{"formula": "N_Si + H near the Si₃N₄/Si(001) interface", "case": "located in Si, interface 1 at a distance of 2.1 Å", "xc": "DFT (r2SCAN)", "remark": "one site in one model; includes a wider rearrangement of the stack; its depth differs with its charge; not checked against measurements", "binding energy of H relative to a free H atom (positive if bound), charge state -1 before and after binding [eV]": 2.94}
{"formula": "missing O atom with H added, near the boundary of amorphous HfO₂ on amorphous SiO₂ (model 2)", "case": "within non-crystalline HfO₂, 1.0 Å from interface no. 1", "xc": "hybrid DFT (HSE06)", "remark": "one site in one model; a lower structure may be missing; the passivant doesn't stay bonded at the defect; a nearby site is lower; a lower state of another sort isn't counted; its depth differs with its charge; not checked against measurements", "dissociation energy for release of a free H atom, E_F = E_VBM of a-HfO₂ [eV]": 5.62, "energy required to remove the H atom to a free atom, with the Fermi level at midgap of amorphous HfO₂ [eV]": 2.84}
{"formula": "H-decorated V_N near the interface between SiO₂ and GaN(11̄00)", "case": "depth in GaN = 0.5 Å, relative to interface 1", "xc": "hybrid DFT (HSE06)", "remark": "one site in one model; the defect moves or rebonds away from this site; includes a wider rearrangement of the stack; the passivant doesn't stay bonded at the defect; its depth differs with its charge; not checked against measurements", "binding energy with respect to free atomic hydrogen (positive if favorable) for a Fermi level at the GaN valence band edge [eV]": 2.93}
{"formula": "H-decorated V_O near the interface between Al₂SiO₅ and GaN(0001)", "case": "Ga-face (0001) GaN/a-Al₂SiO₅ interface 1, 0.8 Å into the Al₂SiO₅", "xc": "hybrid DFT (HSE06)", "remark": "one site in one model; not checked against measurements", "binding energy of H relative to a free H atom (positive if bound), charge state +1 before and after binding [eV]": 3.47, "energy cost of removing the bound H as a free atom with E_F at the conduction band edge of GaN [eV]": 3.00}
{"formula": "Fe on Ga's site with added H near the interface of Al2O3 on GaN(0001)", "case": "Al₂O₃/GaN interface 1, gallium-polar (0001) orientation of the GaN, 3.4 Å into the GaN", "xc": "hybrid DFT (HSE06)", "remark": "one site in one model; the passivant doesn't stay bonded at the defect; its depth differs with its charge; not checked against measurements", "binding energy of H relative to a free H atom (positive if bound), charge state +1 before and after binding [eV]": 3.28, "binding energy with respect to free atomic hydrogen (positive if favorable) for a Fermi level at the GaN valence band edge [eV]": 3.26}
{"formula": "O vacancy plus H close to the interface between amorphous HfO₂ and a WS₂ monolayer", "case": "within non-crystalline HfO₂, 1.1 Å from interface no. 1", "xc": "HSE06+D3(BJ)", "remark": "one site in one model; the defect moves or rebonds away from this site; a lower structure may be missing; the passivant doesn't stay bonded at the defect; not checked against measurements", "binding energy of H relative to a free H atom (positive if bound), charge state +2 before and after binding [eV]": 0.38}
{"formula": "V_Si plus added H close to the interface between HfO₂ and Si(001)", "case": "top interface HfO₂/Si(001), no. 1, 3.1 Å on the Si side", "xc": "HISS", "remark": "one site in one model; includes a wider rearrangement of the stack; its rebonding leaves an atom further out short of a bond; the passivant doesn't stay bonded at the defect; the defect moves or rebonds away from this site; its depth differs with its charge; not checked against measurements", "binding energy of H relative to a free H atom (positive if bound), charge state +2 before and after binding [eV]": 2.88}
{"formula": "vacant O site with H introduced at the defect near the boundary between HfO₂ and (001)-oriented Ge", "case": "interface 1 (upper Ge(001) against HfO₂) + 0.4 Å into a-HfO₂", "xc": "DFT (r2SCAN)", "remark": "one site in one model; the passivant doesn't stay bonded at the defect; includes a wider rearrangement of the stack; not checked against measurements", "BE relative to gas-phase atomic H (E_F = (E_C + E_V)/2 of Ge, positive = favorable binding) [eV]": 3.23, "hydrogen binding energy referenced to the free atom for a Fermi level at the germanium conduction band edge (positive when bound) [eV]": 3.09}